Simulation summary

compound; space group; system; theory; remark; result
tetragonal Ru2IrSi3; P4/mmm; (110) surface plane, t_film = 10.4 Å; r²SCAN; -; "mean nearest-neighbour distance 2.451 Å; vertical distance between the film's topmost and bottommost nuclei 8.488 Å; minimum nearest-neighbour distance 2.367 Å"
cubic ordered Hf0.25Zr0.75P; Pm-3m; -; HSE; -; DOS within ~0.4 eV of E_F 0.370 states/eV per atom
orthorhombic distrontium silicate; Fddd; (001) surface plane, t_film = 12.9 Å; rigid-ion Morse (force field); -; surface energy 0.8 J m-2
tetragonal Nb2Mo; I4/mmm; (100) surface plane, t_film = 8.0 Å; HSE; -; DOS within ~0.2 eV of E_F 0.658 states/eV per atom
CaRhNiSi2; I-4m2; neutral Si vacancy, 25-atom cell; HSE; -; DOS within ~0.4 eV of E_F 0.401 states/eV per atom
hexagonal RbMo3S3; P63/m; point defect Cs(Rb), 1 in every 4 substituted; r2SCAN+SOC; -; calculated HOMO-LUMO energy gap ΔE_HL 0.000 eV
MgPbSn4Se6; P2/m; neutral O interstitial, 24-atom cell, from the pure elements; WC; doubtful: it includes the strain energy of another functional's geometry; formation energy -0.6 eV
orthorhombic Ca3TaN3; Cmcm; (001) surface plane, t_film = 12.7 Å; BLYP; -; electron affinity (EA) 1.7 eV
monoclinic Ti3SiO8; Cm; point defect V(O)^{×} (site 3 of 8), supercell size: 36 atoms, reference: pure elements; r²SCAN; doubtful; formation energy 6.0 eV
Cr2GaC MAX phase; P63/mmc; Pb substituting for Ga, 1 in 8; HSE; -; "DOS within ~0.4 eV of E_F 0.234 states/eV per atom; DOS spin polarization near E_F 44.62 %; net magnetic moment of the simulation cell (spin only) 45.46 μB; maximum spin magnetic moment on a single atom 2.863 μB"
Li2CuSn2; I41/amd; -; SG4; -; DOS within ~0.2 eV of E_F 0.269 states/eV per atom
orthorhombic WCo5Pt6; Cmmm; (010) surface plane, t_film = 17.0 Å; GGA-PBEsol; -; net spin moment 0.7 μB per atom
tetragonal perovskite strontium hafnium oxide; -; point defect Bi(Hf), 1 in every 8 substituted; HSE; doubtful; "net magnetic moment of the simulation cell (spin only) 0.500 μB; maximum spin magnetic moment on a single atom 0.094 μB"
orthorhombic AuSn; Pnma; (100) surface plane, t_film = 13.0 Å; HISS; doubtful; DOS within ~0.2 eV of E_F 0.317 states/eV per atom
orthorhombic ordered AgCl0.5Br0.5; Fmm2; -; r²SCAN; -; atomic volume 31 A^3/atom
tetragonal Hf2TaSi2; P4/mbm; (100) surface plane, t_film = 13.6 Å; r2SCAN+rVV10; -; surface energy 3.1 J m-2